Computed values

DFT (PBEsol) predicts that a neutral La vacancy in LaGa2 (Cmmm) (under -2.4% of biaxial strain in the (11-20) plane, 24-atom cell, Ga-rich) has a formation energy of 1.99 eV.

optB86b-vdW predicts that a neutral Te-site vacancy in Ga2In2Se3Te (P3m1) (32-atom supercell, elemental reference states) (remark: doubtful: it includes the strain energy of another functional's geometry) has a formation energy of 0.91 eV.

DFT (PBE) gives a neutral Co-site vacancy in L21 Co2MnGe (32-atom supercell, elemental reference states) a formation energy of 0.76 eV.

LAK predicts that a neutral N-site vacancy (site 6 of 16) in Si2GeN4 (P1) (28-atom supercell, elemental reference states) (remark: doubtful: it includes the strain energy of another functional's geometry) has a formation energy of 6.10 eV.

DFT (LDA) gives a neutral native Ge interstitial in zinc blende Si0.5Ge0.5 (32-atom host supercell, Ge-rich regime) (remark: doubtful: it includes the strain energy of another functional's geometry) a formation energy of 3.25 eV.

DFT (PBEsol) predicts that a neutral In vacancy in CuAu-ordered InGaP2 (P-4m2) (32-atom cell, from the pure elements) has a formation energy of 3.90 eV.

revPBE predicts that a neutral Li interstitial in WO3 (P-421m) (32-atom cell, W-rich) (remark: doubtful: it includes the strain energy of another functional's geometry) has a formation energy of -2.10 eV.

SevenNet-0 (machine-learned potential) gives a neutral Ge antisite on the Si site in ordered Pt2Ge0.5Si0.5 (C2/m) (24-atom supercell, elemental reference states) (remark: doubtful) a formation energy of 0.87 eV.

DFT (PBE) predicts that a neutral N vacancy (site 3 of 8) in GaAl7N8 (Pm) (32-atom cell, from the pure elements) (remark: doubtful: it includes the strain energy of another functional's geometry) has a formation energy of 5.65 eV.

DFT (PBEsol) gives a neutral S antisite on the Te site in MoWS3Te (Imm2) (24-atom supercell, elemental reference states) (remark: doubtful: it includes the strain energy of another functional's geometry) a formation energy of -1.52 eV.

DFT (PBEsol) predicts that a neutral Sc-site vacancy (site 2 of 3) in Sc5GaN6 (P-6m2) (36-atom supercell, elemental reference states) (remark: doubtful) has a formation energy of 9.98 eV.

DFT (PBE) predicts that a neutral Cu antisite on the Al site (site 3 of 3) in Al6Cu (C2/m) (35-atom host supercell, Al-rich regime) (remark: doubtful: it includes the strain energy of another functional's geometry) has a formation energy of 0.01 eV.

r2SCAN+SOC predicts that a neutral native N interstitial in Zr2CN (P4/mmm) (32-atom supercell, elemental reference states) (remark: doubtful: it includes the strain energy of another functional's geometry) has a formation energy of 2.70 eV.

DFT (r2SCAN) gives a neutral Si-site vacancy in silicon dioxide (SiO2) (Imma) (36-atom host supercell, O-rich regime) (remark: doubtful: it includes the strain energy of another functional's geometry) a formation energy of 8.11 eV.

rev-vdW-DF2 gives a neutral Se antisite on the Pd site in PdSeS (Pca21) (24-atom supercell, elemental reference states) a formation energy of 1.67 eV.

LAK gives a neutral Si vacancy in TiTaSi2 (R-3m) (28-atom cell, from the pure elements) (remark: doubtful: it includes the strain energy of another functional's geometry) a formation energy of 1.15 eV.

DFT (r2SCAN) gives a neutral Ar interstitial defect in ordered In0.75Al0.25N (Pm) (32-atom supercell, elemental reference states) a formation energy of 6.05 eV.

DFT (r2SCAN) predicts that a neutral S vacancy in Zn2SSe (P-4m2) (32-atom cell, from the pure elements) has a formation energy of 4.12 eV.

DFT (LDA) gives a neutral Ge antisite on the Te site (next to 6 Ge) in Sc2Ge2Te5 (P-3m1) (36-atom supercell, elemental reference states) (remark: doubtful: it includes the strain energy of another functional's geometry) a formation energy of 1.45 eV.

DFT (LDA) predicts that a neutral Sn antisite on the Si site in SnSi2Ge3 (I-4m2) (+1% biaxial (001) strain, 54-atom supercell, elemental reference states) has a formation energy of -0.03 eV.

PBE+D3(BJ) gives a neutral Hg-site vacancy in CsCl-type HgLa (Pm-3m) (32-atom host supercell, Hg-rich regime) (remark: doubtful: it includes the strain energy of another functional's geometry) a formation energy of 1.88 eV.

DFT (PBE) gives a neutral H-site vacancy in cubic perovskite potassium magnesium hydride (40-atom supercell, elemental reference states) (remark: doubtful: it includes the strain energy of another functional's geometry) a formation energy of 1.33 eV.

SevenNet-l3i5 (machine-learned potential) gives a neutral C-site vacancy (site 1 of 3) in moissanite-6H (silicon carbide) (48-atom host supercell, Si-rich regime) a formation energy of 2.35 eV.

DFT (r2SCAN) predicts that a neutral Ga-on-Pt antisite in PtGa (P213) (32-atom cell, Ga-rich) (remark: doubtful: it includes the strain energy of another functional's geometry) has a formation energy of 0.28 eV.